| Compound | Space group | Case | Theory | Lowest optical phonon at the zone centre (negative if imaginary) [cm⁻¹] |
|---|---|---|---|---|
| NaBrF | I4/mmm | - | PET-MAD-S 1.6+D3(BJ) (machine-learned potential) | 51.80 |
| CsPbCl$_{3}$ | Pm-3m | on the lattice of CsPbBr3 | PET-OMAD-S (machine-learned potential) | -46.68 |